Calculated properties

Within r²SCAN+rVV10, RhTeBr in C2/m is found to have a ΔE$_f$ of -0.54 eV per atom. Within DFT-r2SCAN, La2 Mg1 O6 Zr1 in No. 225 is found to have a density of 6.24 g/cm³, an E$_{compound}$ − E$_{competing}$ phases of 168 meV per atom and an E$_{coh}$ of 6.67 eV per atom.